rev-vdW-DF2 gives Mo(CH2CHCH2)Cp(CO)2 adsorbed on Mo(321) precovered with 10.8 NH per nm² (1.67 nm² cell) (remark: this method missed its lab check on clean surfaces; an adsorbed state may be short-lived; it may split as it lands; an adsorbate's ring lies on the surface, and has nearly left its metal; it binds differently on the clean surface) a change in adsorption energy from the clean surface (positive if weaker) of 5.01 eV.
DLPNO-CCSD(T)/CBS//B3LYP-D4 plus ωB97M-V/SMD solvation with no outer waters and a literature proton hydration energy predicts that the aqueous equilibrium [Pt(OH)4(H2O)2] + NO3⁻ + H⁺ ⇌ [Pt(NO3)(OH)3(H2O)2] + H2O (ligand, in any protonation state: nitrate) (remark: not checked against measurements, and ωB97M-V/SMD's mean absolute error on binding constants is 9.3 log units) has a log10 of the equilibrium constant at 25 °C of 5.7.
CCSD(T)//ωB97X-D3(BJ) gives gaseous Fe(acac) (name: (acetylacetonato)iron) (remark: not checked against measurements; a ground state's spin is unsure) a vertical ionization energy of 6.66 eV and an adiabatic ionization energy of 6.24 eV.
PBE0-D3(BJ)/SMD//B3LYP-D4 predicts that the aqueous-phase reaction of F⁻/NH4⁺ with the low-k OSG model cluster Si(OH)F2–CH3 that breaks the Si–C bond (associative mechanism, 3 additional explicit waters, preformed etchant complex at 1 mol/L) (remark: this method missed its lab check) has a Gibbs energy barrier at 25 °C (largest rise from the reactants or any minimum reached first) of 153.0 kJ/mol and a log10 of the Eyring rate per bond in s⁻¹ (25 °C, 1 mol/L of preassociated etchant) of -14.0.
r²SCAN+rVV10 predicts that the reaction O-H* + (O)2Ta(NtBu)(NEt2)* → (O)3Ta(NtBu)* + HNEt2 (later ligand exchange; following O-H* + Ta(NtBu)(NEt2)3 → O-Ta(NtBu)(NEt2)2* + HNEt2 and then O-H* + O-Ta(NtBu)(NEt2)2* → (O)2Ta(NtBu)(NEt2)* + HNEt2; the grafted Ta is bonded to two O and one OH of the surface) on hydroxylated α-Al2O3(0001), with 15.3 bridging OH per nm² (1.37 nm² surface cell) (remark: not checked against measurements) has a reaction energy (to the separated products) of 0.61 eV, a reaction energy (to the adsorbed products, before desorption) of -0.45 eV and a desorption energy of the gaseous product of 1.07 eV.
DFT-r2SCAN predicts that an O atom (bonded to 1 In and 2 Ga; 2.92 Å from the defect) at interstitial H (charge +1; as a hydroxyl; nearest metals In at 2.5 Å, In at 2.7 Å, In at 2.9 Å, In at 3.2 Å and In at 3.3 Å) in a-InGaO (In:Ga = 3:1) (remark: such values missed their lab check; a learned potential made the glass) has a quadrupole coupling C_Q of ¹⁷O of 5.87 MHz and a field-gradient asymmetry η of 0.17.
ωB97M-V//ωB97X-D3(BJ) predicts that the protonolysis reaction SiClF(CH3)2(g) + HF(g) → SiClF2CH3(g) + CH4(g) has a Eckart tunneling factor at the highest transition state (100 °C) of 1.8, a Eckart tunneling factor at the highest transition state (200 °C) of 1.4, a Eckart tunneling factor at the highest transition state (300 °C) of 1.3 and a Eckart tunneling factor at the highest transition state (400 °C) of 1.2.
DFT-r2SCAN predicts that a defect pair of the vacancy and Re on a lattice site in α-Ta (lowest-energy state along the hop path) (remark: the same calculation in PBEsol missed its lab check) has a lowest principal value of the elastic dipole (positive if it expands the crystal) of -15.9 eV, a middle principal value of the elastic dipole (positive if it expands the crystal) of -14.9 eV and a highest principal value of the elastic dipole (positive if it expands the crystal) of -14.9 eV.
DFT-r2SCAN predicts that an ordered alloy with Mn on 1 of 8 In sites in InP (F-43m) (neutral In7MnP8 cell of symmetry F-43m, in tension along [111], other stresses relaxed) has a volume change (at 1% tensile strain) of 0.5 %, a volume change (at 2.5% tensile strain) of 1.2 %, a volume change (at 5% tensile strain) of 2.4 %, a volume change (at 7.5% tensile strain) of 3.7 %, a volume change (at 10% tensile strain) of 5.2 % and a volume change (at 12.5% tensile strain) of 7.0 %.
LAK on r²SCAN geometries gives an In atom (with a share of the trapped electrons; neighbours O at 2.27, 2.31 and 2.37 Å; nearest metal Zn at 3.00 Å; 2.82 Å from the defect) at interstitial H (charge -1; as a hydroxyl; nearest metals Ga at 2.3 Å, Zn at 2.4 Å, Zn at 2.5 Å, Zn at 2.6 Å and In at 2.6 Å) in a-InGaZnO4 (cooling rate 3 K/ps) (remark: such values missed their lab check, which had only other elements; a learned potential made the glass; it may ionize in a larger cell; metals trap two of the electrons, and in HSE06 such forms are almost never as stable as charge +1) a quadrupole coupling C_Q of ¹¹⁵In of 179 MHz and a field-gradient asymmetry η of 0.56.
DFT-r2SCAN gives 3C-SiC:Cd (F-43m, [Cd] = 1.5×10²¹ cm⁻³, 3.12% of C sites) (neutral dopants on a regular lattice, r2SCAN cell of the dopant-free crystal, SOC off) (remark: not checked against measurements; its carriers are neither clearly free nor bound) a dopant scattering potential for electrons (rms matrix element times cell volume, between states 1.44 Å⁻¹ apart and 0.00 eV from the band edge) of 90 eV Å³.
r²SCAN on HSE06 geometries predicts that a defect pair of a N interstitial and substitutional Fe on the Ga site in GaN (charge +2, spin 2, about C1 symmetry, nucleus: Fe with 5 N at 1.93 to 2.04 Å, part of the defect and with the most spin) (remark: may be spin-contaminated) has a net spin on the atom (in its Voronoi cell) of 3.542 electrons.
rev-vdW-DF2 gives an adlayer of MeCp on Si-terminated HfSi(210) (axes b < c < a) (2.14 nm² surface supercell) (remark: the surface itself rearranges) a work function (3.7 per nm²) of 3.62 eV and a mean Bader charge per adsorbate (3.7 per nm²) of -0.58 e.
r²SCAN+rVV10 gives the etch step *Ga + *OH + HI(g) → *Ga-I + H2O(g) (HI turning OH into H2O) on Ga2O3(010) (β phase) with a hydroxylated surface of 5.8 terminal and 5.8 bridging OH per square nanometre (1.37 nm² supercell) a highest occupied level of the slab (before the step, relative to vacuum) of -6.92 eV, a lowest unoccupied level of the slab (before the step, relative to vacuum) of -3.52 eV, a highest occupied level of the slab (after the step, with any gaseous product gone, relative to vacuum) of -6.34 eV and a lowest unoccupied level of the slab (after the step, with any gaseous product gone, relative to vacuum) of -4.05 eV.
r²SCAN+rVV10 gives a Pca2_1 Hf0.5Zr0.5O2 (001) slab in vacuum (6 cation layers) (c-axis polar, Hf and Zr planes alternating, (1×2) cell, 2 OH⁻ adsorbed at the positive polar face and 2 H⁺ at the negative polar face, 1 Ca substituted for Hf and 1 O vacancy in each 53 Å² cell, dopants in the first cation layer of the negative polar face) (remark: not checked against measurements; sensitive to the arrangement of H) a change on doping in the vacuum-level step (polarization's positive face minus polarization's negative face) of -0.82 eV.
RPBE on rescaled r²SCAN geometries gives P trapped at a vacancy of Si in CoSi (P2_13, #198) (P coordination: 7 Co + 6 Si, incl. E_f of the Si vacancy, μ_P from P2(g), μ_Si from elemental Si) (remark: not checked against measurements) a solution energy (without zero-point energy) of -0.15 eV and a solution energy (with zero-point energy from r2SCAN) of -0.11 eV.
LAK with a full core hole on r²SCAN geometries predicts that an O atom (neighbours Zn at 1.87 Å (which has 3 O), Zn at 1.94 Å (4 O), Zn at 2.03 Å (4 O), Zn at 2.14 Å (4 O); 2.28 Å from the defect) at an O vacancy (charge +2; the missing O was bonded to 1 In and 2 Zn; nearest metals Zn at 2.1 Å, Zn at 2.1 Å, In at 2.5 Å, In at 3.4 Å and Zn at 3.5 Å) in amorphous In-Zn oxide (In:Zn = 1:1) (1 eV broadening, energy scale calibrated to ZnO's measured peak) (remark: such values missed their lab check; a learned potential made the glass) has an onset of the O K-edge absorption (where the cross-section reaches 0.25 Mb) of 531.32 eV, a centroid of the O K-edge absorption (over 528 to 548 eV) of 538.54 eV, a peak energy of the O K-edge absorption (1st of 4 peaks) of 532.6 eV, a peak energy of the O K-edge absorption (2nd of 4 peaks) of 534.8 eV, a peak energy of the O K-edge absorption (3rd of 4 peaks) of 540.3 eV and a peak energy of the O K-edge absorption (4th of 4 peaks) of 544.0 eV.
DFT-PBEsol gives antisite disorder in Al2Sc (Fd-3m, #227) (S_LRO = 0.01, versus 1 for the ordered crystal and 0 for random site occupancy) (remark: the lattice partly rebuilt itself on relaxing; a cell changed shape, which a film might not allow) a density of states at the Fermi level of 0.66 states/(eV atom) and an energy above the perfect crystal of 0.253 eV/atom.
optB88-vdW//rev-vdW-DF2 gives the elementary step CH3CH(CH2)CH3* → CH3C(CH2)CH3* + H* on the Al-terminated (110) surface of Al3Ta at a preadsorbed Al coverage of 17.2 nm⁻² (1.4 nm² surface supercell) (remark: the same calculation in rev-vdW-DF2 missed its lab check on clean surfaces' barriers; it binds differently on the clean surface) an energy of the transition state less that on the clean surface, both relative to the gas of 0.38 eV.
RPBE on r²SCAN geometries predicts that dissolved In in OsAl (Pm-3m, #221) (chemical potentials bounded by the elemental phases or spontaneous vacancy formation, competing compounds not considered) (remark: the same calculation in r2SCAN missed its lab check; this route is in doubt) has an equilibrium activation energy of diffusion by Os vacancies, from its most stable site (Os-rich) of 3.89 eV, an equilibrium activation energy of diffusion by Al vacancies, from its most stable site (Os-rich) of 5.95 eV, an equilibrium activation energy of diffusion by Os vacancies, from its most stable site (Al-rich) of 3.17 eV and an equilibrium activation energy of diffusion by Al vacancies, from its most stable site (Al-rich) of 8.13 eV.
rev-vdW-DF2 gives the band of the Mo-O stretch of O bonded to Mo (the higher in wavenumber of 2 such; one mode per cell) at the reacting site after the step S-H* + MoO2Cl2 → S-MoO2Cl* + HCl on Ge(100)-(2×1) surface made up of H–Ge–Ge–SH dimers with all SH groups on one side of the row (1.3 nm² supercell) (remark: the product may have lower forms) a mean length of the stretching bonds of 1.696 Å.
DFT-r2SCAN gives Sn substituting for Ru at the Σ5 (310)[001] symmetric tilt grain boundary in CsCl-type RuAl (substituting on the most open Ru site, one solute atom per 0.84 nm²) (remark: not checked against measurements) a segregation energy from a substitutional site in bulk RuAl (negative if bound) of -0.87 eV.
LAK on r²SCAN geometries gives an O atom (bonded to 1 In and 3 Zn; to 2 In and 2 Zn without the defect; 2.31 Å from the defect) at an O vacancy holding two H (charge +2; as one H on metal and a hydroxyl; the missing O was bonded to 4 Zn; nearest metals Zn at 1.9 Å, Zn at 1.9 Å, Zn at 2.0 Å, Zn at 2.0 Å and Ga at 3.6 Å) in amorphous multicomponent oxide with In, Ga and Zn cations in a mole ratio of 5:1:6 (remark: such values missed their lab check; a learned potential made the glass) a quadrupole coupling C_Q of ¹⁷O of -2.12 MHz.
r²SCAN+rVV10 predicts that the reaction Ta-N + H2 → Ta-H + H-N of one molecule with one Ta-N bond in amorphous-phase Ta3N5 (one site picked for a low TS, d(Ta–N) = 2.2 Å, CN(attacked Ta) = 6 N, CN(leaving N) = 4 Ta, ∠Ta–N–Ta = 96°, 98°, 160° to the bond) (remark: this method missed its lab check on reaction energies; a learned potential made the glass; other bonds change too; the search is unsure in glasses with a metal; the attacked bond doesn't fully break) has a free energy of reaction (each gas at 1 bar, 25 °C) of 0.49 eV, a free energy of reaction (each gas at 1 bar, 400 °C) of 1.00 eV and a free energy of reaction (each gas at 1 bar, 900 °C) of 1.70 eV.